Relaxed structures from a DFT study of interstitial O near the interface of Al2O3 on GaN(0001)

They can include metastable forms and reference structures, such as a clean host or a free molecule. Learned potentials proposed many of the starting structures, and made any amorphous part.

A periodic cell (Al52Ga75H4N75O80), relaxed in r2SCAN:
286
Lattice="11.4785 0 0 -0.4415 11.47 0 -0.3313 -0.3754 23.6772" pbc="T T T"
N 7.862 5.503 0.041
N 0.795 10.094 0.035
N 8.74 2.464 0.107
N 2.527 4.012 0.081
N 10.955 4.794 0.122
N 6.537 0.178 0.226
N 0.336 1.695 0.187
N 4.749 6.27 0.169
N 6.961 8.558 0.15
N 3.905 9.37 0.192
N 1.685 7.068 0.252
N 10.047 7.838 0.291
N 9.154 10.894 0.284
Ga 5.159 1.49 0.673
Ga 2.159 2.2 0.697
Ga 7.355 3.744 0.675
Ga 2.545 10.633 0.744
Ga 8.296 0.74 0.843
Ga 10.473 3.018 0.764
Ga 4.312 4.475 0.755
Ga 1.224 5.249 0.802
Ga 9.577 6.01 0.804
Ga 6.555 6.755 0.776
Ga 3.482 7.577 0.819
Ga 0.343 8.364 0.833
Ga 5.67 9.834 0.827
Ga 10.966 11.344 0.794
Ga 8.683 9.086 0.881
N 5.182 1.452 2.66
N 2.112 2.213 2.664
N 10.495 2.988 2.713
N 7.391 3.739 2.674
N 4.304 4.499 2.716
N 1.226 5.271 2.743
N 6.527 6.796 2.735
N 2.539 10.63 2.709
N 10.95 11.386 2.736
N 8.278 0.705 2.768
N 9.61 6.024 2.752
N 3.436 7.569 2.754
N 0.353 8.338 2.769
N 8.718 9.096 2.8
N 5.648 9.864 2.762
Ga 3.428 0.948 3.337
Ga 0.351 1.718 3.34
Ga 5.637 3.224 3.335
Ga 6.501 0.195 3.367
Ga 8.723 2.495 3.367
Ga 2.546 3.985 3.363
Ga 10.939 4.761 3.388
Ga 7.838 5.508 3.362
Ga 4.76 6.281 3.364
Ga 1.674 7.05 3.393
Ga 10.054 7.812 3.386
Ga 6.954 8.577 3.409
Ga 3.869 9.363 3.37
Ga 0.793 10.122 3.4
Ga 9.165 10.893 3.378
N 6.504 0.191 5.316
N 3.417 0.949 5.296
N 0.341 1.727 5.289
N 8.733 2.481 5.323
N 5.637 3.231 5.295
N 2.535 3.989 5.323
N 10.939 4.766 5.341
N 7.846 5.527 5.314
N 4.754 6.298 5.318
N 1.666 7.046 5.339
N 10.055 7.818 5.334
N 3.867 9.358 5.321
N 0.774 10.12 5.349
N 9.154 10.891 5.317
N 6.966 8.597 5.351
Ga 11.352 -0.043 5.925
Ga 4.309 4.506 5.932
Ga 8.273 0.694 5.96
Ga 5.176 1.456 5.954
Ga 2.095 2.206 5.975
Ga 10.5 2.982 5.976
Ga 7.399 3.748 5.951
Ga 1.223 5.268 5.998
Ga 9.606 6.038 5.97
Ga 6.527 6.804 5.954
Ga 3.428 7.574 5.967
Ga 0.34 8.314 5.969
Ga 8.745 9.106 5.976
Ga 5.632 9.877 5.966
Ga 2.555 10.639 5.955
N 11.336 -0.025 7.848
N 8.267 0.689 7.912
N 5.154 1.454 7.902
N 2.082 2.194 7.941
N 10.502 2.98 7.938
N 7.401 3.755 7.899
N 4.306 4.514 7.875
N 9.607 6.044 7.922
N 6.542 6.824 7.897
N 3.424 7.577 7.918
N 0.351 8.31 7.926
N 8.777 9.111 7.931
N 5.632 9.885 7.911
N 2.542 10.63 7.909
N 1.219 5.267 7.967
Ga 0.747 10.133 8.378
Ga 8.722 2.47 8.536
Ga 5.626 3.237 8.507
Ga 2.566 3.972 8.549
Ga 4.771 6.301 8.495
Ga 6.989 8.625 8.517
Ga 6.493 0.209 8.56
Ga 3.405 0.923 8.6
Ga 0.322 1.687 8.621
Ga 10.905 4.77 8.581
Ga 7.844 5.539 8.556
Ga 1.682 7.065 8.622
Ga 10.08 7.808 8.599
Ga 3.865 9.36 8.573
Ga 9.177 10.912 8.579
O 0.29 10.481 10.16
N 5.629 3.243 10.433
N 4.815 6.293 10.415
N 7.06 8.649 10.448
N 6.455 0.255 10.511
N 8.715 2.48 10.474
N 2.622 3.901 10.512
N 7.83 5.536 10.518
N 4.002 9.324 10.501
N 9.117 10.943 10.543
N 3.384 0.872 10.561
N 0.297 1.719 10.635
N 10.878 4.772 10.559
N 1.766 6.884 10.592
N 10.12 7.761 10.558
N 1.274 9.553 10.693
Ga 1.25 5.12 11.028
Ga 10.431 2.992 11.141
Ga 7.376 3.737 11.055
Ga 4.378 4.542 11.073
Ga 6.535 6.868 11.068
Ga 3.527 7.555 11.093
Ga 8.829 9.125 11.094
Ga 5.729 9.902 11.074
Ga 8.21 0.721 11.184
Ga 5.122 1.524 11.181
Ga 2.111 2.161 11.22
Ga 9.539 6.033 11.279
Ga 0.401 8.047 11.347
Ga 2.722 10.552 11.298
Ga 11.213 0 11.39
H 8.27 0.696 12.72
O 6.622 7.375 12.835
O 7.307 3.389 12.883
O 4.77 4.779 12.916
O 1.104 4.961 12.864
O 3.91 7.504 12.904
O 9.118 8.965 12.928
O 5.415 9.977 12.896
O 4.775 1.966 12.952
O -0.193 10.713 13.024
O 1.821 2.386 13.065
O 10.37 2.982 13.085
O 9.05 6.123 13.142
O 0.228 7.781 13.246
O 2.648 10.863 13.168
Al 8.179 7.674 13.668
Al 5.602 3.324 13.752
Al 0.492 3.529 13.804
Al 5.341 8.348 13.813
Al 8.706 2.896 13.894
Al 4.039 6.059 13.929
Al 0.846 6.303 13.981
Al 4.255 10.843 13.96
Al 10.606 9.198 14.073
Al 1.166 11.183 14.303
Al 2.854 2.411 14.537
O 8.639 1.326 14.768
O -0.303 5.192 14.847
O 2.446 6.171 14.775
Al 9.339 5.72 14.926
O 6.994 8.602 14.859
O 5.513 0.486 15.026
O 4.121 3.614 15.01
O 4.316 9.391 14.995
O 0.389 0.805 15.127
O 5.11 6.834 15.067
O 9.644 7.612 15.115
O 6.644 2.976 15.236
O 8.969 4.001 15.197
O 0.714 9.666 15.219
O 9.454 10.243 15.207
O 2.995 0.789 15.297
Al 10.131 0.501 15.377
O 1.361 3.15 15.372
Al 7.011 1.175 15.607
O 7.54 5.929 15.677
Al 7.975 9.633 15.947
Al 6.517 7.308 16.139
Al 7.462 4.211 16.307
Al 4.475 0.85 16.519
Al 2.425 6.492 16.518
Al 0.636 1.958 16.629
Al -0.159 5.043 16.645
O 7.251 11.084 16.558
Al 4.348 3.974 16.74
Al 4.082 9.151 16.679
O 2.581 8.225 16.829
O 10.337 1.416 16.856
O 0.75 6.474 16.897
Al 0.984 9.132 16.88
O 9.735 5.816 16.977
Al 9.629 7.602 17.025
O 7.98 8.272 17.098
O 6.143 1.434 17.221
O 3.823 2.386 17.31
O 5.927 4.524 17.386
O 3.238 5.226 17.432
O 5.333 8.039 17.36
O 10.78 8.9 17.428
O -0.024 3.533 17.52
O 3.976 10.751 17.465
O 8.508 3.81 17.788
Al 9.577 2.455 18.031
Al 7.151 0.362 18.083
O 1.504 1.382 18.111
O 1.561 9.863 18.473
Al 9.064 5.354 18.704
O 8.499 1.185 18.759
Al 3.323 2.333 19
O 9.706 7.23 19.007
Al 5.074 7.674 19.076
Al 10.27 9.298 19.114
Al 1.53 -0.017 19.208
Al 5.899 4.642 19.213
O 5.908 10.791 19.255
O -0.63 11.014 19.313
Al 0.312 3.463 19.395
O 2.136 3.678 19.355
Al 2.927 5.325 19.38
O 4.65 6.011 19.439
O 3.746 8.813 19.419
O 8.681 10.119 19.352
Al 4.092 10.655 19.363
O 10.566 2.191 19.518
O 10.713 4.96 19.456
O 1.676 6.648 19.46
O 3.4 0.608 19.604
Al 9.863 0.496 19.683
O 4.818 3.276 19.69
O 7.541 5.214 19.713
Al 1.943 8.452 19.651
Al -0.19 6.669 19.82
O 6.502 8.091 19.944
Al 7.115 9.684 19.868
O 0.118 8.508 20.081
O 1.581 -0.276 21.137
O 6.732 2.086 21.347
O 0.537 3.623 21.317
O 3.042 5.14 21.307
O 3.979 10.623 21.326
O 9.321 0.629 21.414
O 3.401 2.29 21.549
O 5.81 4.778 21.538
O 2.041 8.655 21.472
Al 5.244 2.945 21.568
O 8.964 3.861 21.582
O 10.788 6.323 21.56
O 7.241 9.76 21.637
Al 3.165 0.46 21.677
Al 7.606 5.137 21.658
O 8.024 6.925 21.731
O 4.828 7.647 21.744
O 10.026 9.266 21.741
Al 0.475 9.596 21.764
Al 8.349 2.135 21.896
Al 2.234 3.647 21.872
Al 10.609 4.524 21.917
Al 6.632 8.071 21.892
Al 4.478 5.9 21.983
Al 3.664 9.007 22.017
Al 9.632 7.53 22.143
Al 8.763 10.479 22.144
H -0.018 1.299 22.842
H 6.238 -0.228 22.882
H 1.35 6.719 22.909
N 3.092 0.516 23.649
N 5.259 2.872 23.65

A periodic cell (Al52Ga75H4N75O80), relaxed in r2SCAN:
286
Lattice="11.4785 0 0 -0.4415 11.47 0 -0.3313 -0.3754 23.6772" pbc="T T T"
N 7.857 5.502 0.037
N 0.791 10.09 0.026
N 8.736 2.459 0.099
N 2.532 4.009 0.084
N 10.947 4.795 0.081
N 6.96 8.551 0.14
N 6.54 0.176 0.213
N 0.333 1.692 0.172
N 4.752 6.264 0.157
N 1.683 7.065 0.238
N 3.907 9.367 0.184
N 10.04 7.837 0.294
N 9.148 10.886 0.289
Ga 5.163 1.49 0.656
Ga 2.156 2.199 0.68
Ga 10.471 3.025 0.736
Ga 7.355 3.742 0.662
Ga 4.314 4.473 0.748
Ga 2.543 10.63 0.726
Ga 8.296 0.741 0.837
Ga 1.211 5.243 0.772
Ga 9.577 6 0.781
Ga 6.553 6.75 0.766
Ga 3.483 7.569 0.794
Ga 0.341 8.358 0.817
Ga 5.675 9.834 0.807
Ga 10.963 11.343 0.777
Ga 8.676 9.08 0.876
N 5.192 1.455 2.645
N 2.11 2.217 2.648
N 10.497 2.988 2.697
N 7.394 3.738 2.669
N 4.308 4.499 2.713
N 1.223 5.267 2.721
N 9.609 6.016 2.735
N 6.528 6.796 2.729
N 3.44 7.564 2.73
N 5.657 9.868 2.742
N 2.543 10.633 2.694
N 10.949 11.388 2.724
N 8.281 0.707 2.765
N 0.353 8.336 2.756
N 8.714 9.098 2.794
Ga 3.436 0.961 3.301
Ga 0.352 1.72 3.322
Ga 5.641 3.225 3.325
Ga 2.546 3.988 3.346
Ga 7.839 5.507 3.349
Ga 3.88 9.356 3.328
Ga 6.504 0.196 3.357
Ga 8.727 2.497 3.356
Ga 10.941 4.759 3.371
Ga 4.762 6.281 3.353
Ga 1.68 7.043 3.358
Ga 10.046 7.805 3.353
Ga 6.952 8.577 3.398
Ga 0.793 10.123 3.37
Ga 9.166 10.893 3.364
N 6.509 0.195 5.312
N 3.433 0.981 5.252
N 0.349 1.729 5.281
N 8.741 2.482 5.321
N 5.643 3.239 5.292
N 2.539 3.997 5.314
N 10.944 4.766 5.331
N 7.844 5.527 5.306
N 4.755 6.303 5.311
N 1.678 7.039 5.304
N 10.038 7.81 5.298
N 6.964 8.6 5.343
N 3.89 9.35 5.271
N 0.781 10.121 5.326
N 9.161 10.892 5.312
Ga 2.599 10.659 5.849
Ga 11.357 -0.038 5.898
Ga 5.184 1.466 5.946
Ga 7.405 3.75 5.944
Ga 4.313 4.514 5.922
Ga 6.527 6.807 5.943
Ga 3.429 7.586 5.944
Ga 0.329 8.289 5.889
Ga 8.278 0.694 5.953
Ga 2.105 2.214 5.958
Ga 10.508 2.983 5.969
Ga 1.227 5.273 5.983
Ga 9.605 6.033 5.953
Ga 8.744 9.103 5.956
Ga 5.633 9.88 5.957
N 0.318 8.286 7.828
N 2.607 10.676 7.758
N 11.359 -0.037 7.858
N 8.286 0.682 7.914
N 5.171 1.47 7.904
N 2.095 2.211 7.934
N 10.522 2.97 7.937
N 7.411 3.753 7.898
N 4.311 4.532 7.874
N 9.604 6.034 7.907
N 6.537 6.832 7.89
N 3.413 7.608 7.903
N 8.77 9.108 7.913
N 5.629 9.896 7.911
N 1.221 5.286 7.962
Ga 0.786 10.121 8.134
Ga 8.738 2.468 8.528
Ga 5.632 3.254 8.501
Ga 2.568 3.997 8.54
Ga 7.84 5.545 8.544
Ga 4.759 6.33 8.483
Ga 6.981 8.634 8.508
Ga 6.505 0.215 8.556
Ga 3.411 0.926 8.573
Ga 0.348 1.681 8.62
Ga 10.908 4.77 8.574
Ga 1.66 7.105 8.581
Ga 10.07 7.803 8.569
Ga 3.838 9.404 8.553
Ga 9.194 10.895 8.567
O 1.389 9.992 9.827
N 5.637 3.275 10.442
N 4.784 6.348 10.409
N 7.025 8.68 10.442
N 6.487 0.269 10.527
N 8.746 2.47 10.467
N 2.607 3.986 10.512
N 7.814 5.545 10.505
N 10.085 7.756 10.533
N 3.912 9.401 10.513
N 9.235 10.909 10.524
N 3.4 0.947 10.565
N 0.344 1.644 10.637
N 10.883 4.764 10.556
N 1.69 7.054 10.576
Ga 7.408 3.739 11.037
Ga 1.232 5.231 11.015
Ga 5.144 1.552 11.143
Ga 10.475 2.956 11.137
Ga 4.384 4.591 11.068
Ga 6.523 6.887 11.064
Ga 3.492 7.615 11.098
Ga 8.806 9.123 11.092
Ga 5.681 9.92 11.08
Ga 8.289 0.693 11.17
Ga 2.104 2.236 11.208
N 0.783 10.001 11.158
Ga 9.525 6.028 11.278
Ga 2.641 10.643 11.315
Ga -0.126 -0.129 11.432
Ga 0.309 8.162 11.384
H 8.337 0.642 12.704
O 6.625 7.397 12.825
O 7.355 3.389 12.87
O 4.808 4.827 12.91
O 1.16 5.024 12.85
O 3.887 7.509 12.902
O 9.113 9.001 12.927
O 5.397 9.947 12.907
O 4.747 2.088 12.962
O 1.887 2.454 13.124
O 10.42 2.997 13.064
O 9.015 6.149 13.12
O -0.302 10.832 13.244
O 2.66 10.953 13.196
O 0.228 7.875 13.262
Al 8.182 7.7 13.671
Al 5.709 3.438 13.759
Al 0.527 3.586 13.816
Al 5.35 8.316 13.826
Al 8.767 2.893 13.899
Al 4.011 6.069 13.94
Al 0.851 6.379 13.958
Al 4.251 10.762 13.997
Al 3.338 2.208 14.134
Al 10.581 9.248 14.13
Al 1.598 -0.217 14.396
O 8.674 1.312 14.75
O -0.369 5.376 14.736
O 2.431 6.2 14.796
Al 9.337 5.747 14.925
O 6.99 8.597 14.877
O 5.516 0.49 14.973
O 4.16 3.594 14.982
O 5.126 6.818 15.046
O 4.29 9.337 15.02
O 9.606 7.648 15.114
O 0.432 0.878 15.237
O 6.699 2.97 15.219
O 9.027 3.998 15.2
O 3.042 0.846 15.26
O 0.762 9.718 15.281
O 9.464 10.24 15.285
Al 10.165 0.5 15.398
Al 7.034 1.149 15.585
O 0.887 3.419 15.551
O 7.537 5.901 15.652
Al 7.985 9.6 15.991
Al 6.524 7.281 16.145
Al 7.502 4.196 16.322
Al 4.479 0.849 16.519
Al -0.106 4.8 16.47
Al 2.369 6.421 16.561
O 7.232 11.062 16.553
Al 0.556 1.998 16.704
Al 4.351 3.94 16.725
Al 4.044 9.098 16.708
O 10.289 1.355 16.918
O 2.529 8.168 16.877
Al 0.999 9.173 16.923
O 9.755 5.751 16.956
O 0.742 6.224 16.981
Al 9.654 7.532 17.036
O 7.988 8.218 17.116
O 6.144 1.42 17.184
O 3.824 2.367 17.315
O 5.934 4.502 17.363
O 3.274 5.193 17.437
O 5.322 8.004 17.357
O 10.811 8.838 17.434
O 3.954 10.733 17.44
O -0.207 3.478 17.692
O 8.484 3.77 17.811
Al 7.148 0.362 18.077
Al 9.601 2.452 18.093
O 1.493 1.407 18.154
O 1.575 9.882 18.501
Al 9.086 5.317 18.691
O 8.476 1.174 18.795
Al 3.286 2.326 18.989
O 9.728 7.186 18.998
Al 5.074 7.653 19.079
Al 10.268 9.268 19.107
Al 1.511 -0.01 19.235
Al 5.9 4.626 19.189
O 5.893 10.778 19.234
O 8.673 10.086 19.336
O -0.641 10.985 19.308
O 2.109 3.674 19.363
Al 2.927 5.302 19.38
O 4.652 5.995 19.448
O 3.747 8.801 19.402
Al 4.078 10.646 19.352
Al 0.28 3.423 19.472
O 1.685 6.636 19.48
O 3.396 0.604 19.607
O 10.545 2.131 19.623
O 10.652 4.912 19.632
Al 9.841 0.455 19.695
O 4.803 3.274 19.68
O 7.536 5.208 19.699
Al 1.944 8.438 19.655
Al -0.18 6.645 19.826
O 6.501 8.08 19.939
Al 7.102 9.678 19.86
O 0.119 8.498 20.078
O 1.571 -0.272 21.144
O 6.714 2.059 21.346
O 3.043 5.126 21.309
O 3.977 10.613 21.316
O 9.289 0.594 21.426
O 0.544 3.587 21.357
O 5.81 4.764 21.539
O 2.042 8.658 21.469
O 3.404 2.282 21.552
Al 5.238 2.938 21.55
O 8.935 3.847 21.588
Al 7.6 5.128 21.638
O 10.827 6.36 21.591
O 7.228 9.748 21.631
Al 3.168 0.455 21.667
O 8.031 6.915 21.723
O 4.826 7.64 21.736
O 10.019 9.262 21.738
Al 10.594 4.537 21.84
Al 0.468 9.589 21.752
Al 8.337 2.119 21.882
Al 2.241 3.637 21.879
Al 6.632 8.057 21.88
Al 4.481 5.889 21.968
Al 3.666 9.002 22.01
Al 9.634 7.529 22.145
Al 8.747 10.459 22.153
H -0.018 1.299 22.827
H 6.246 -0.222 22.868
H 1.336 6.716 22.895
N 3.094 0.512 23.642
N 5.259 2.871 23.646

A periodic cell (Al52Ga75H4N75O80, charge -2), relaxed in r2SCAN:
286
Lattice="11.4785 0 0 -0.4415 11.47 0 -0.3313 -0.3754 23.6772" pbc="T T T"
N 7.861 5.492 0.036
N 0.792 10.08 0.015
N 8.738 2.45 0.095
N 2.532 3.999 0.088
N 10.95 4.789 0.08
N 6.964 8.542 0.138
N 6.54 0.167 0.21
N 0.335 1.683 0.166
N 4.754 6.257 0.151
N 1.689 7.057 0.231
N 3.912 9.357 0.181
N 10.044 7.827 0.282
N 9.147 10.873 0.279
Ga 5.162 1.478 0.665
Ga 2.158 2.185 0.693
Ga 10.475 3.016 0.741
Ga 7.359 3.731 0.673
Ga 4.32 4.464 0.749
Ga 2.545 10.618 0.73
Ga 8.298 0.73 0.84
Ga 1.213 5.24 0.782
Ga 9.583 5.995 0.794
Ga 6.556 6.741 0.77
Ga 3.484 7.56 0.804
Ga 0.344 8.348 0.818
Ga 5.678 9.824 0.816
Ga 10.964 11.333 0.777
Ga 8.684 9.066 0.881
N 5.191 1.442 2.644
N 2.116 2.203 2.65
N 10.501 2.976 2.691
N 7.398 3.726 2.669
N 4.319 4.487 2.701
N 1.223 5.267 2.721
N 9.616 6.011 2.744
N 6.533 6.783 2.725
N 3.44 7.551 2.734
N 0.357 8.325 2.745
N 5.66 9.855 2.743
N 2.547 10.617 2.682
N 10.951 11.373 2.71
N 8.282 0.696 2.759
N 8.724 9.078 2.793
Ga 3.437 0.935 3.326
Ga 0.352 1.701 3.335
Ga 5.644 3.208 3.34
Ga 2.552 3.985 3.339
Ga 3.879 9.346 3.348
Ga 6.506 0.186 3.37
Ga 8.735 2.484 3.37
Ga 10.946 4.744 3.387
Ga 7.846 5.495 3.363
Ga 4.766 6.269 3.359
Ga 1.673 7.044 3.391
Ga 10.067 7.799 3.391
Ga 6.959 8.565 3.405
Ga 0.797 10.109 3.379
Ga 9.169 10.879 3.371
N 6.508 0.184 5.312
N 3.43 0.938 5.263
N 0.35 1.7 5.271
N 8.75 2.469 5.322
N 5.647 3.215 5.296
N 2.551 4.013 5.277
N 10.95 4.743 5.336
N 7.856 5.512 5.311
N 4.767 6.285 5.305
N 1.665 7.051 5.333
N 10.075 7.807 5.335
N 6.97 8.581 5.338
N 3.891 9.335 5.277
N 0.788 10.107 5.3
N 9.153 10.873 5.295
Ga 11.37 -0.086 5.934
Ga 2.113 2.221 5.935
Ga 4.32 4.496 5.931
Ga 2.564 10.616 5.931
Ga 8.283 0.68 5.962
Ga 5.167 1.439 5.981
Ga 10.528 2.95 6.002
Ga 7.411 3.73 5.963
Ga 1.232 5.267 5.991
Ga 9.624 6.023 5.971
Ga 6.535 6.792 5.952
Ga 3.437 7.566 5.952
Ga 0.357 8.345 6.009
Ga 8.751 9.091 5.968
Ga 5.637 9.867 5.959
N 11.289 -0.117 7.813
N 2.128 2.306 7.829
N 2.623 10.556 7.813
N 8.263 0.681 7.911
N 5.147 1.444 7.925
N 7.418 3.737 7.91
N 4.34 4.52 7.875
N 9.62 6.024 7.915
N 6.549 6.812 7.893
N 3.438 7.55 7.897
N 8.76 9.071 7.912
N 5.661 9.876 7.903
N 10.541 2.941 7.958
N 1.217 5.291 7.958
N 0.361 8.351 7.955
Ga 8.76 2.451 8.545
Ga 5.632 3.216 8.519
Ga 2.578 4.001 8.521
Ga 7.855 5.53 8.548
Ga 4.779 6.299 8.492
Ga 6.99 8.613 8.514
Ga 3.884 9.349 8.517
Ga 9.177 10.879 8.537
Ga 6.492 0.21 8.565
Ga 3.309 0.895 8.635
Ga 0.427 1.588 8.649
Ga 10.916 4.74 8.586
Ga 1.671 7.082 8.588
Ga 10.091 7.802 8.584
Ga 0.817 10.202 8.645
O 1.653 0.402 9.434
N 4.783 6.333 10.418
N 7.002 8.68 10.448
N 6.545 0.249 10.533
N 8.725 2.481 10.488
N 5.659 3.284 10.466
N 2.605 3.954 10.506
N 7.814 5.558 10.51
N 10.059 7.753 10.54
N 3.859 9.383 10.472
N 9.259 10.902 10.492
N 10.861 4.787 10.569
N 1.703 6.986 10.581
N 3.574 0.974 10.704
N 0.795 9.885 10.706
N 0.254 1.753 10.813
Ga 7.413 3.758 11.046
Ga 1.226 5.18 11.021
Ga 4.369 4.57 11.068
Ga 6.514 6.889 11.062
Ga 3.478 7.6 11.086
Ga 8.801 9.139 11.068
Ga 5.632 9.926 11.058
Ga 8.346 0.673 11.167
Ga 5.254 1.552 11.206
Ga 2.11 2.156 11.159
Ga 10.425 3.004 11.2
Ga 2.515 10.65 11.175
Ga 0.003 -0.168 11.263
Ga 9.52 6.049 11.277
Ga 0.334 8.18 11.289
H 8.36 0.642 12.705
O 6.59 7.395 12.831
O 7.38 3.462 12.903
O 4.787 4.833 12.924
O 1.114 4.987 12.874
O 3.852 7.499 12.902
O 9.08 9.014 12.913
O 5.342 9.941 12.89
O 4.852 2.097 13.037
O 1.955 2.439 13.143
O 10.401 3.057 13.142
O 8.988 6.167 13.132
O -0.25 10.79 13.135
O 2.587 10.883 13.121
O 0.216 7.888 13.206
Al 8.149 7.721 13.654
Al 0.585 3.482 13.776
Al 5.739 3.487 13.779
Al 5.304 8.325 13.807
Al 8.771 2.944 13.94
Al 3.977 6.07 13.947
Al 0.821 6.388 13.921
Al 10.583 9.274 14.033
Al 4.177 10.769 13.963
Al 3.405 2.207 14.122
Al 1.146 11.233 14.306
O 8.676 1.346 14.757
O -0.395 5.54 14.827
O 2.389 6.203 14.808
Al 9.31 5.792 14.924
O 6.953 8.614 14.873
O 5.541 0.433 14.97
O 4.169 3.613 15.004
O 4.228 9.338 15.001
O 5.093 6.829 15.05
O 9.521 7.683 15.129
O 3.098 0.804 15.205
O 0.439 0.895 15.17
O 6.714 2.983 15.244
O 9.474 10.261 15.226
O 9.039 4.041 15.253
O 0.754 9.737 15.269
Al 10.17 0.515 15.357
O 0.832 3.443 15.536
Al 7.037 1.143 15.567
O 7.504 5.91 15.684
Al 8.004 9.6 15.947
Al 6.494 7.303 16.133
Al 7.507 4.208 16.355
Al 4.496 0.819 16.497
Al -0.15 4.81 16.47
O 7.268 11.063 16.536
Al 2.328 6.39 16.577
Al 0.549 2 16.671
Al 4.364 3.932 16.738
Al 4.007 9.081 16.686
O 10.305 1.336 16.898
O 2.489 8.147 16.881
Al 0.979 9.191 16.906
O 9.72 5.783 17.012
Al 9.608 7.556 17.04
O 0.751 6.132 17.135
O 7.957 8.259 17.13
O 6.148 1.396 17.176
O 3.832 2.345 17.301
O 5.939 4.486 17.397
O 3.292 5.19 17.445
O 5.292 8.003 17.354
O 10.8 8.832 17.432
O 3.948 10.714 17.435
O -0.23 3.464 17.686
O 8.488 3.759 17.838
Al 7.167 0.343 18.055
O 1.492 1.393 18.119
Al 9.616 2.44 18.079
O 1.574 9.882 18.49
Al 9.08 5.316 18.709
O 8.488 1.162 18.78
Al 3.284 2.315 18.971
O 9.721 7.225 19.042
Al 5.065 7.649 19.073
Al 10.259 9.241 19.12
Al 1.506 -0.014 19.219
Al 5.898 4.621 19.215
O 5.898 10.771 19.219
O 2.104 3.661 19.345
O 8.673 10.085 19.345
Al 4.08 10.644 19.338
O -0.642 10.969 19.304
Al 2.927 5.291 19.377
O 3.747 8.801 19.404
Al 0.275 3.425 19.461
O 4.651 5.992 19.463
O 1.709 6.637 19.524
O 3.392 0.599 19.596
O 10.557 2.117 19.62
O 10.65 4.915 19.633
Al 9.843 0.443 19.691
O 4.793 3.265 19.683
O 7.536 5.208 19.714
Al 1.95 8.44 19.652
Al -0.165 6.643 19.813
Al 7.1 9.665 19.849
O 6.497 8.069 19.932
O 0.137 8.499 20.078
O 1.569 -0.272 21.135
O 6.719 2.061 21.336
O 0.548 3.586 21.35
O 3.05 5.101 21.31
O 3.982 10.614 21.309
O 9.286 0.587 21.42
O 5.811 4.754 21.533
O 2.051 8.669 21.468
O 3.401 2.27 21.554
Al 5.235 2.926 21.558
O 8.942 3.841 21.587
O 10.837 6.356 21.586
O 7.222 9.74 21.622
Al 3.166 0.447 21.668
Al 7.603 5.12 21.653
O 8.03 6.909 21.723
O 4.827 7.635 21.733
O 10.016 9.255 21.722
Al 0.473 9.586 21.748
Al 10.601 4.536 21.844
Al 8.34 2.113 21.883
Al 2.24 3.623 21.89
Al 6.632 8.05 21.882
Al 4.48 5.883 21.964
Al 3.673 9.002 22.011
Al 9.638 7.521 22.136
Al 8.743 10.449 22.146
H -0.011 1.293 22.821
H 6.243 -0.234 22.866
H 1.343 6.707 22.888
N 3.095 0.501 23.637
N 5.262 2.858 23.639
